{"formula": "antiperovskite Ca3PbO", "sg": "Pm-3m", "xc": "r²SCAN", "formation energy [eV per atom]": -1.8}
{"formula": "Li8Te2SeS", "sg": "I4/mmm", "xc": "r²SCAN", "formation energy [eV per atom]": -1.3}
{"formula": "CrTi2O6", "sg": "P42/mnm", "xc": "r²SCAN", "formation energy [eV per atom]": -2.9}
{"formula": "NaTeO3", "sg": "P21/c", "xc": "r²SCAN+rVV10", "formation energy [eV per atom]": -1.4}
{"formula": "Cu3Ge2Ta2O12", "sg": "Pn-3", "xc": "r²SCAN+U", "formation energy [eV per atom]": -2.0}
{"formula": "Ba4Be3SiO6N2", "sg": "C2", "xc": "r²SCAN+rVV10", "formation energy [eV per atom]": -2.6}
{"formula": "NaAcTe2", "sg": "R-3m", "xc": "r²SCAN+rVV10", "formation energy [eV per atom]": -1.7}
{"formula": "ScGaAl2O6", "sg": "P21/m", "xc": "r²SCAN", "formation energy [eV per atom]": -3.1}
{"formula": "BiInTeO6", "sg": "P312", "xc": "r²SCAN+rVV10", "formation energy [eV per atom]": -1.5}
{"formula": "Be3SiPS2Cl3", "sg": "C222", "xc": "r²SCAN+rVV10", "formation energy [eV per atom]": -1.2}
{"formula": "La5ThAlGe5", "sg": "P21/m", "xc": "PBEsol", "formation energy [eV per atom]": -0.8}
{"formula": "LiMgB13C", "sg": "Ima2", "xc": "r²SCAN", "formation energy [eV per atom]": -0.2}
{"formula": "BiMg2AlMo6O24", "sg": "R3", "xc": "r²SCAN", "formation energy [eV per atom]": -2.2}
{"formula": "BiBO3", "sg": "P21/c", "xc": "r²SCAN", "formation energy [eV per atom]": -2.0}
{"formula": "In4N3", "sg": "P-4m2", "xc": "r²SCAN+rVV10", "formation energy [eV per atom]": -0.1}
{"formula": "Nb2SiS4F3", "sg": "R3m", "xc": "vdW-DF3-opt2", "formation energy [eV per atom]": -1.9}